Computed values

We ran DFT (PBEsol) on a (010) slab of orthorhombic BiCuS<sub>2</sub> in No. 62 (film thickness 5.8 Å) and found that its E<sub>vac</sub> − E<sub>CBM</sub> is 4.26 eV.
When a (001)-oriented film of titania (approximately 9 Å thick, with S on the outermost O sites) is calculated with DFT (LDA), the E<sub>vac</sub> − E<sub>CBM</sub> is 5.76 eV.
When a (001) slab of monoclinic Na<sub>5</sub>Cl<sub>3</sub>Br<sub>2</sub> in No. 12 (film thickness 12.8 Å) is calculated with HSE06@PBE, the E<sub>vac</sub> − E<sub>CBM</sub> is 1.79 eV.
We ran DFT (PBEsol) on a (11-20) slab of rhombohedral Zn<sub>4</sub>CdSe<sub>5</sub> in No. 160 (film thickness 4.0 Å) and found that its E<sub>vac</sub> − E<sub>CBM</sub> is 3.54 eV.
When a (010) slab of orthorhombic cadmium antimonide in No. 61 (film thickness 8.3 Å) is calculated with DFT (LDA), the E<sub>vac</sub> − E<sub>CBM</sub> is 4.04 eV.
We ran DFT (r2SCAN) on a (010) slab of orthorhombic barium hydride (film thickness 6.2 Å) and found that its E<sub>vac</sub> − E<sub>CBM</sub> is 0.60 eV.
Experiment gives the (110) surface of AlSb (F-43m) an electron affinity of 3.65 eV (single crystal, (110) face, photoelectric threshold minus gap). We ran HSE06+D3(BJ) on the (110) surface of AlSb in F-43m (4.4 Å film) and found that its E<sub>vac</sub> − E<sub>CBM</sub> is 3.57 eV.
We ran HSE06@PBE on a (11-20) slab of trigonal Al<sub>3</sub>As<sub>2</sub>Sb in No. 156 (film thickness 6.2 Å) and found that its E<sub>vac</sub> − E<sub>CBM</sub> is 4.82 eV.